DFT results

Within r2SCAN + SOC, C<sub>8</sub>H<sub>11</sub>N<sub>3</sub>O<sub>6</sub>S in P-1, No. 2 is found to have a SOC-corrected r2SCAN band gap of 3.39 eV. Within r2SCAN meta-GGA, Pd<sub>2</sub>Cu<sub>3</sub>Au in Cmmm, No. 65 is found to have a ΔH<sub>f</sub> of -0.13 eV per atom.